First-principles data

Crystal  Symmetry  System  Functional  in-plane strain for the best simple epitaxial match to (111)-oriented SrTiO₃ [%]  Strain ε of the best symmetry-retaining coincidence lattice with SrTiO₃(111) [%]  Misfit strain for the best simple symmetry-preserving match to SrTiO₃(111) [%]  MCIA on SrTiO₃(111) (mismatch ≤ 2%) [Å²]
Cd2In3Sn3O12  R3  substrate: SrTiO3(111)  PBEsol  0.50  0.50  0.5  26